When the surface reaction Al(CH₃)₃(ads) + RhCl₃(ads) → Al(CH₃)₃Cl(ads) + RhCl₂(ads) on Rh(111) is calculated with harmonic transition-state theory on RPBE//rev-vdW-DF2 (remark: a pose with a barely broken bond is lower; close to its periodic image, so may depend on the cell's size; only an estimate, as no saddle converged; further bonds break past the saddle), the log10 of the backward rate constant in site⁻¹ s⁻¹ at 300 °C and unit coverages is 7.6.

When a bilayer of α-In2Se3-type In2S3 (fourfold side down) in AbBcA CaAbC stacking (sites lettered from the bottom, anions in capitals) is calculated with optB86b-vdW (remark: not checked against measurements; rough, as the gap is nearly or fully closed; a layer's own planes slip at some shifts, so it may keep its form only by symmetry; sensitive to the choice of valence shells), the energy relative to AbBcA BcCaB stacking is 4.48 meV per unit cell and the vdW gap d_vdW (atomic plane to atomic plane) is 2.982 Å.

When an O atom (bonded to 3 In and 1 Zn; 3.32 Å from the defect) at an O vacancy holding one H (charge +1; as H on metal; the missing O was bonded to 1 In and 3 Zn; nearest metals Zn at 1.9 Å, Zn at 2.0 Å, Zn at 2.2 Å, In at 2.4 Å and Zn at 3.0 Å) in amorphous InZnO_x (In/Zn = 1/1) is calculated with r2SCAN (remark: not checked against measurements; a learned potential made the glass; without the cell's charged background, about 0.2 eV higher per unit of positive charge; with the core hole its sign may differ), the O 1s XPS binding energy shift (initial-state approximation) referenced to the mean of all O sites in the defect-free film is 0.27 eV and the initial-state oxygen 1s core-electron binding energy minus that of the same atom without the defect is 0.10 eV.

When the loss of one N atom from adsorbed MoN(CO)₂ to the Mo(110) surface, leaving Mo(CO)₂* and N* is calculated with harmonic transition-state theory on rev-vdW-DF2 (remark: this method missed its lab check on barriers), the log₁₀ of the forward rate constant kf (s⁻¹) at 200 °C is 4.8, the log₁₀ of the forward rate constant kf (s⁻¹) at 300 °C is 6.2, the log₁₀ of the forward rate constant kf (s⁻¹) at 400 °C is 7.1 and the log10 of the backward rate constant in site⁻¹ s⁻¹ at 300 °C and unit coverages is 8.4.

We ran PBE0-D3(BJ)//ωB97X-D3(BJ) on the gas-phase dissociative electron attachment e⁻ + InMe2(OSiH3) → InMe(OSiH3)⁻ + CH3 (remark: not checked against measurements) and found that its thermochemical threshold at 0 K is 0.60 eV.

When a surface Si atom (bonded to 4 Ti and Si, and to Ru of the adsorbate; 0.1 Å above the adsorbate-free surface's top heavy atom) beside intact adsorbed RuCp2 on bare (001) surface of C54-TiSi₂ (coverage 0.64 per nm²) is calculated with r²SCAN+rVV10 (remark: the thin slab distorts; the surface is metastable, as it has a lower form; partly dissociated, with a bond stretched by over 18%), the shortest Si–Ti bond is 2.57 Å, the d_max(Si–Ti) is 2.88 Å, the Si-Si bond distance is 2.60 Å and the substrate–adsorbate bond distance d(Si–Ru) is 2.34 Å.

When the reaction Hf(NMe2)4 → C8H23HfN4* + H* (by C-H scission; Hf(NMe2)4 = tetrakis(dimethylamido)hafnium) at a full inhibitor layer of benzotriazole (bound by benzotriazole → C6H5N3*; 2.0 per nm²), less one molecule per cell, on clean W(110) (1.48 nm² cell) is calculated with r²SCAN+rVV10, the reacting C-H distance at the transition state is 1.46 Å, the reacting H-W distance at the transition state is 1.81 Å and the reacting C-W distance at the transition state is 2.46 Å.

We ran rev-vdW-DF2//r²SCAN+rVV10 on the reaction Cl(g) → Cl(surface) on initially unpassivated cubic TaN(100) with chlorine adsorbed to an areal density of 5.2 atoms/nm² (0.77 nm² cell) (remark: not checked against measurements; r2SCAN+rVV10's magnetism here may be an artefact; the starting surface has a lower form) and found that its integral reaction energy at this coverage, averaged from zero coverage is -4.10 eV.

When an O atom (bonded to 2 In and 2 Ga at 1.96 to 2.34 Å) in am-InGaZnO₄ (defect-free, quenched sample 5) is calculated with LAK on r²SCAN geometries (remark: such values missed their lab check; a learned potential made the glass), the nuclear quadrupole coupling constant C_Q of ¹⁷O is 2.55 MHz.

When the N_O defect in a-Ga-Zn-O (Ga/Zn = 2/1) (at an O site originally bonded to Ga at 1.82 Å, Ga at 1.84 Å, Zn at 1.95 Å) is calculated with HSE06 (relaxed in HSE06) (remark: a learned potential made the glass; not checked against measurements, and a related check on crystals missed; one site in one model), the effective correlation energy U is 0.43 eV.

We ran r2SCAN on a Si dangling bond with three Si back-bonds in the near-interface region of Si(001) covered by SiO₂, model 3 (0.8 Å into the Si from interface 2, total charge -1, reaction: Si-H + H in a bond of the channel → bare Si + H2) (remark: one path at one site in one model; the bonds that change differ from those named; the products have a lower arrangement; the same calculation in HSE06 missed its lab check) and found that its energy of the final state relative to the neutral dangling bond alone, H2 in the gas and an electron at the conduction edge of Si is 0.58 eV.

When Cl(Si) in NbSi₂ (niobium disilicide) (space group P6₂22) is calculated with PBEsol (remark: not checked against measurements), the ΔEf relative to the most stable Cl site (Nb-rich limit set by E_f = 0 for a native defect) is 0.00 eV, the ΔEf relative to the most stable Cl site (Si-rich limit set by E_f = 0 for a native defect) is 1.15 eV and the formation energy relative to the most stable Cl site, at the midpoint of the chemical potential range is 0.00 eV.